DFT results

[TM] Ta-Mn compound Ta5Mn3 in P4/mmm, +2.25% uniaxial strain along [001], other dimensions held: electronic density of states near the Fermi level (within about 0.2 eV) = 0.345 states/eV per atom
[v2-sregTM] Ta-W-Co compound TaW6Co in P4/mmm, on the lattice of TaW6Mo: electronic density of states near the Fermi level (within about 0.2 eV) = 0.547 states/eV per atom, spin polarization around the Fermi energy = 4.42 %, highest spin moment of any atom = 1.610 Bohr magnetons